At the r2SCAN on HSE06 geometries level, a nearest-neighbor Li$_\text{Al}$–Sc$_\text{Al}$ pair in wurtzite AlN (P6$_{3}$mc, No. 186) (charge 0, spin 1, about Cs symmetry, nucleus: Sc with 5 N at 2.02 to 2.88 Å, part of the defect, 4.42 Å from the atom with the most spin) (remark: transition-metal guests' couplings missed their lab check) shows an a$_{iso}$(⁴⁵Sc) of 2.43 MHz and an anisotropic hyperfine constant b of ⁴⁵Sc (A∥ = a + 2b) of 2.83 MHz. According to r2SCAN on HSE06 geometries, a nearest-neighbor Sc$_\text{Hf}$–Va$_\text{O}$ pair in monoclinic HfO$_{2}$ (charge +2, spin 1/2, on the O site with 3 Hf at a mean 2.08 Å, about C1 symmetry, nucleus: Sc with 6 O at 2.04 to 2.17 Å, part of the defect, 2.17 Å from the atom with the most spin) (remark: transition-metal guests' couplings missed their lab check) has an a$_{iso}$(⁴⁵Sc) of -14.3 MHz and an anisotropic hyperfine constant b of ⁴⁵Sc (A∥ = a + 2b) of 1.50 MHz.